Crystal; Space group; Functional; Remark; Bulk over shear modulus; Longitudinal sound speed [km/s]; Transverse sound speed [km/s]; Mean sound speed [km/s]; Debye temperature [K]; Minimum lattice thermal conductivity [W/(m K)]
rhombohedral Nb2Cr3Ga; R-3m; r2SCAN; metallic, and in good metals electrons carry most of the heat; 2.30; 6.55; 3.44; 3.85; 475; 1.3
tetragonal Ag5AuF2; I4/mmm; r2SCAN; metallic, and in good metals electrons carry most of the heat; 9.19; 3.44; 1.06; 1.21; 145; 0.50
tetragonal Zr2Pd2Zn; P4/mbm; r2SCAN; metallic, and in good metals electrons carry most of the heat; 3.49; 4.79; 2.18; 2.46; 277; 0.73
tetragonal La2RhPdP2O2; P-4m2; r2SCAN; metallic, and in good metals electrons carry most of the heat; 2.34; 4.83; 2.52; 2.82; 321; 0.81
orthorhombic BiCu3S4; Pmn21; r2SCAN; metallic, and in good metals electrons carry most of the heat; 4.56; 4.21; 1.73; 1.96; 215; 0.58
triclinic La3NiGeS7; P1; r2SCAN; -; 2.23; 4.68; 2.48; 2.77; 290; 0.67
rhombohedral La2Rh3Ir; R-3m; r2SCAN; metallic, and in good metals electrons carry most of the heat; 3.05; 4.42; 2.11; 2.37; 266; 0.68
TbBi2O4I; P4/mmm; r2SCAN; -; 1.76; 3.87; 2.20; 2.44; 275; 0.66
monoclinic CsFeP2O7 (cesium iron(III) diphosphate); P21/c; r2SCAN+U; -; 1.53; 5.51; 3.26; 3.61; 443; 1.1
tetragonal YPdAg2; I4/mmm; r2SCAN; metallic, and in good metals electrons carry most of the heat; 3.58; 3.92; 1.77; 1.99; 223; 0.59
Ca2PtO4; Pbam; r2SCAN; -; 2.09; 5.81; 3.14; 3.51; 449; 1.2
LiHgPaCl6; P-31c; r2SCAN+rVV10; -; 2.04; 1.85; 1.01; 1.12; 103; 0.21
monoclinic Mn2ZrF8·6H2O; C2/c; r2SCAN+U+rVV10; -; 2.88; 4.95; 2.41; 2.71; 388; 1.3
tetragonal LaNbIr2Al; I-4m2; r2SCAN; metallic, and in good metals electrons carry most of the heat; 7.61; 4.12; 1.38; 1.57; 172; 0.52
Ti8NbMo2; C2/m; r2SCAN; metallic, and in good metals electrons carry most of the heat; 4.22; 5.22; 2.21; 2.50; 291; 0.82
triclinic BaYMnS4; P-1; r2SCAN; -; 1.98; 4.13; 2.27; 2.53; 260; 0.57
cubic MoFe4Ru; F-43m; r2SCAN; metallic, and in good metals electrons carry most of the heat; 2.22; 5.83; 3.09; 3.46; 442; 1.2
tetragonal YSc2ZnN; P4/mmm; r2SCAN; metallic, and in good metals electrons carry most of the heat; 1.38; 6.58; 3.99; 4.41; 497; 1.2
orthorhombic MgTa2O6 (magnesium ditantalate); Pmn21; r2SCAN; -; 1.58; 5.94; 3.48; 3.86; 505; 1.4
Ca3Pd4Sb4; Immm; r2SCAN; metallic, and in good metals electrons carry most of the heat; 2.18; 4.37; 2.33; 2.60; 276; 0.64
YTi2Al20; Fd-3m; r2SCAN; metallic, and in good metals electrons carry most of the heat; 1.50; 7.58; 4.50; 4.99; 580; 1.4
orthorhombic ordered La2AsSe0.5S0.5; Imma; r2SCAN+rVV10; metallic, and in good metals electrons carry most of the heat; 1.75; 4.71; 2.68; 2.98; 292; 0.61
trigonal SrSiTeO6; P312; r2SCAN; -; 1.92; 6.52; 3.61; 4.02; 511; 1.4
rhombohedral SrLaCu2; R3m; r2SCAN+rVV10; metallic, and in good metals electrons carry most of the heat; 3.10; 2.94; 1.40; 1.57; 152; 0.34